Calculated properties

Task: estimate the r2SCAN meta-GGA result for neutral Va_Pd (next to 4 Mg and 8 Pd) in Pd₆NbMg [P4/mmm] (relative to the pure elements, supercell of 32 atoms).
Answer: defect formation enthalpy ΔH_f 1.71 eV

Q: What does PET-OMat-S (machine-learned potential) give for neutral Ti_Al in L21 AlMn₂Ti (relative to the pure elements, supercell of 32 atoms)?
A: The defect formation enthalpy ΔH_f is 0.28 eV.